First-principles data

Task: estimate the LAK on r2SCAN geometries result for an O atom (bonded to 2 In, 1 Ga and 1 Zn at 1.85 to 2.24 Å) in amorphous InGaZnO4 (defect-free, quenched sample 6) (remark: such values missed their lab check; a learned potential made the glass).
Answer: quadrupole coupling C_Q of ¹⁷O 3.59 MHz